First-principles data

Formula & Symmetry & Case & Theory & Remark & Formation energy [eV per atom] & experiment \\
\hline
orthorhombic Sn$_3$Ge$_3$S$_2$Se$_2$Te$_2$ & Pmm2 & 1 + 1 superlattice & AM05 & doubtful: it includes the strain energy of another functional's geometry & -0.21 & - \\
hexagonal RbZnAs & P6$_3$/mmc & - & DFT-PBEsol & - & -0.42 & - \\
monoclinic MgSnPAs & Cc & - & DFT-r2SCAN & - & -0.41 & - \\
monoclinic CoPdB$_2$ & P2$_1$/c & 2 + 2 superlattice & PET-OMat-S (machine-learned potential) & - & -0.08 & - \\
HfRuGe & P-6m2 & - & optB88-vdW & - & -0.48 & - \\
monoclinic K$_2$Rh$_2$SeS$_3$ & Cm & - & DFT-PBEsol & - & -0.80 & - \\
orthorhombic NbNi & Pmma & - & revTPSS & doubtful: it includes the strain energy of another functional's geometry & -0.15 & NbNi (phase not stated): formation enthalpy = -45.2 kJ/mol \\
SiS$_2$ & - & atomically thin sheet & PET-OMat-S+D3(BJ) (machine-learned potential) & - & -0.66 & - \\
tetragonal Ta$_3$Ni$_2$ & I4/mmm & - & MS-PBEl & doubtful: it includes the strain energy of another functional's geometry & -0.16 & - \\
AlB2-type LuB$_2$ & - & - & SCAN & doubtful: it includes the strain energy of another functional's geometry & -0.74 & - \\
orthorhombic SrIrO$_3$ & Cmcm & - & SevenNet-l3i5 (machine-learned potential) & - & -1.64 & - \\
tetragonal Hf$_2$Zr$_2$CN$_2$ & I-4m2 & 1 + 1 superlattice & LAK & doubtful: it includes the strain energy of another functional's geometry & -1.30 & - \\